DFT results

When Pt5Ni2 (I4/mmm) (under uniaxial strain of +1.5% in the [110] direction) is calculated with HISS, the calculated band gap is 0.00 eV.
When MgCd2Zn3Te6 (P3m1) is calculated with HSE06 hybrid DFT, the calculated band gap is 1.82 eV.
When SnGeO4 (Cmmm) (+1.2% biaxial strain in the (100) plane) is calculated with evGW0@PBEsol, the calculated band gap is 2.84 eV.
When Ni5AlAs (P4/mmm) is calculated with PBEsol+DMFT, the calculated band gap is 0.00 eV.
We ran HSE06 hybrid DFT on CdTaNi2 (P4/mmm) and found that its calculated band gap is 0.00 eV.
We ran DFT (PBEsol) on K4Ta3NbO12 (Im-3m) (+1% biaxial strain in the (111) plane) and found that its calculated band gap is 1.85 eV.
As measured, unstrained YVO4 (I41/amd) has an optical gap of 4.0 eV (absorption edge, approximate). We ran HSE06 hybrid DFT on zircon-type yttrium orthovanadate ((100) biaxial strain, ε = +2%) and found that its calculated band gap is 4.50 eV.
When MnNiS2O8 (P-3m1) is calculated with PBEsol+DMFT, the calculated band gap is 6.65 eV.
When BaPbZr2O6 (Pmm2) is calculated with DFT (PBEsol), the calculated band gap is 3.35 eV.
We ran PBEsol+DMFT on Zr4PdPtNi2Si4 (Pm) and found that its calculated band gap is 0.68 eV.
We ran HISS on Ca2NiN2 (C2/m) (under uniaxial strain of -0.5% in the [010] direction) (remark: doubtful) and found that its calculated band gap is 0.88 eV.
We ran DFT (PBEsol) on In2Al4N5As (P3m1) and found that its calculated band gap is 0.00 eV.